Task: estimate the GGA-PBEsol result for Ni3Mo2Al (P4/mmm, #123).
Answer: bulk modulus 229 GPa

Q: What does r²SCAN give for YGeSi (Cmcm, #63)?
A: The bulk modulus is 82 GPa.

Task: estimate the PET-OMat-S (machine-learned potential) result for ScPt5In2 (I4/mmm, #139).
Answer: bulk modulus 168 GPa

Task: estimate the rigid-ion Morse (force field) result for Ca3MgGe4O12 (Pm, #6).
Answer: bulk modulus 215 GPa

Task: estimate the MACE-MPA-0 (machine-learned potential) result for ScIrFeB2 (I-4m2, #119).
Answer: bulk modulus 175 GPa

Task: estimate the MACE-MPA-0 (machine-learned potential) result for Cd5Pb3S7Te (Cm, #8).
Answer: bulk modulus 21 GPa

Q: What does DFT-LDA give for MnCo2Ni (P4/mmm, #123) (remark: not the ground state; doubtful)?
A: The bulk modulus is 304 GPa.

Q: What does SevenNet-0 (machine-learned potential) give for La3Zn2Ga4 (C2/m)?
A: The bulk modulus is 56 GPa.

Task: estimate the SevenNet-0 (machine-learned potential) result for CaCoAgSi2 (I-4m2, #119).
Answer: bulk modulus 88 GPa

Q: What does r²SCAN give for Ca3BeN2O (P4/mmm)?
A: The bulk modulus is 99 GPa.

Task: estimate the GGA-PBEsol result for RbInBiH (P3m1).
Answer: bulk modulus 20 GPa

Task: estimate the WC result for ZnInAsSe (R3m, #160).
Answer: bulk modulus 59 GPa

Q: What does rev-vdW-DF2 give for Sn2TeO6 (P-31m)?
A: The bulk modulus is 57 GPa.

Q: What does vdW-DF2 give for ZnY2GeN4 (I-42m, #121)?
A: The bulk modulus is 99 GPa.

Task: estimate the SevenNet-0 (machine-learned potential) result for TaZrCN (R-3m).
Answer: bulk modulus 273 GPa

Task: estimate the r²SCAN result for TlScF6 (R-3, #148).
Answer: bulk modulus 18 GPa